DFT results

compound & space group & case & method & remark & result \\
\hline
In3Al5N8 & Cm & V_In⁰ (site 3 of 3), 48-site supercell & HSE06 hybrid DFT & - & theoretical electronic gap between occupied and empty levels 1.081 eV; total magnetization of the cell 3 Bohr magnetons; maximum spin magnetic moment on a single atom 0.622 Bohr magnetons \\
CsNaPbF6 & P312 & H_i⁰, 27-site supercell & DD-r2SCANH & - & theoretical electronic gap between occupied and empty levels 4.800 eV; total magnetization of the cell 1 Bohr magnetons; maximum spin magnetic moment on a single atom 0.230 Bohr magnetons \\
Cu3VS4 & I-42m & Mo_V, 1 out of 4 & DFT (PBEsol) & doubtful: the moment doesn't fit the electron count, so bands are partly filled on this k-mesh & theoretical electronic gap between occupied and empty levels 0.000 eV \\
C40 MoSi2 & - & Cu_Si, 1 out of 18 & DFT-LDA & - & theoretical electronic gap between occupied and empty levels 0.000 eV \\
Ga3Al3N5P & Pm & neutral N vacancy (site 1 of 5), 24-atom cell & r2SCAN+D3(BJ) & - & theoretical electronic gap between occupied and empty levels 0.000 eV \\
Pb2Sn4S3Se3 & P3m1 & S_Sn⁰ (site 4 of 4), 36-site supercell & DFT (PBEsol) & - & theoretical electronic gap between occupied and empty levels 0.000 eV \\
Ca4Al6O13 & I-43m & As_O (3-fold site), 1 out of 26 & optB86b-vdW & - & theoretical electronic gap between occupied and empty levels 0.880 eV \\
Sn3Ge4Se2Te5 & Cm & Ga_Sn (site 2 of 3), 1 out of 9 & HSE06 hybrid DFT & - & theoretical electronic gap between occupied and empty levels 0.000 eV \\
Cd5Zn3S7Se & P3m1 & Cl_S (site 5 of 7), 1 out of 21 & DFT-LDA & - & theoretical electronic gap between occupied and empty levels 0.000 eV \\
Ga2Al5N7 & Imm2 & C_N (site 2 of 4), 7.14% C doping & HISS & - & theoretical electronic gap between occupied and empty levels 2.079 eV; total magnetization of the cell 1 Bohr magnetons; maximum spin magnetic moment on a single atom 0.502 Bohr magnetons \\
ZrVO4 & C2/m & Vac_Zr⁰, 36-site supercell & DFT (PBEsol) & - & theoretical electronic gap between occupied and empty levels 0.000 eV \\
Cs2PdS2 & Immm & P substituting for S, 1 in 14 & r2SCAN meta-GGA & - & theoretical electronic gap between occupied and empty levels 0.585 eV \\
BiSb2GaTe6 & P1 & Te_Sb⁰ (site 2 of 2), 30-site supercell & DFT-LDA & - & theoretical electronic gap between occupied and empty levels 0.000 eV \\
HgO & P3221 & Co substituting for Hg, 16.7% Co & vdW-DF-C09 & doubtful: the moment doesn't fit the electron count, so bands are partly filled on this k-mesh & theoretical electronic gap between occupied and empty levels 0.000 eV \\
MgAgCl3 & P-31m & Cu_Mg, 1 out of 6 & HSE06 hybrid DFT & - & theoretical electronic gap between occupied and empty levels 2.322 eV; total magnetization of the cell 1 Bohr magnetons; maximum spin magnetic moment on a single atom 0.665 Bohr magnetons \\
Si9C & I-4 & V_Si⁰ (site 1 of 3), 30-site supercell & vdW-DF & - & theoretical electronic gap between occupied and empty levels 0.000 eV \\